Formula	System	Functional	Remark	Activation energy of the defect's diffusivity (charge +1, 100 to 400 °C) [eV]	Log10 of the diffusivity's Arrhenius prefactor in cm²/s (charge +1, 100 to 400 °C)
H_i in a-InGaZnO$_{4}$ (quench rate 270 K/ps)	168-atom sample no. 4	HISS + transition-state theory with r²SCAN prefactors	a learned potential made the glass; the activation energy is too high, to judge by measurements	1.49	-1.8